Simulation summary

- amorphous SiO2 with 4.1 OH/nm², reaction O-H* + Ru(EtCp)2 → O-Ru(EtCp)* + EtCpH (Ru(EtCp)2 = bis(ethylcyclopentadienyl)ruthenium) at a full inhibitor layer of trimethoxy(propyl)silane (bound by Si(nPr)(OMe)3 + H* → SiC5H13O2* + CH4O; 2.8 per nm²), less one molecule per cell,, 1.45 nm² cell, gas at 10 Pa: transition-state theory on r²SCAN+rVV10 (remark: not checked against measurements; one patch of a glass that a learned potential made; the slab has a lower form; with estimated vibrations) log10 of the net rate per site in s⁻¹ at 150 °C, ignoring competing reactions -23.5, log10 of the net rate per site in s⁻¹ at 250 °C, ignoring competing reactions -19.1, log10 of the net rate per site in s⁻¹ at 350 °C, ignoring competing reactions -16.4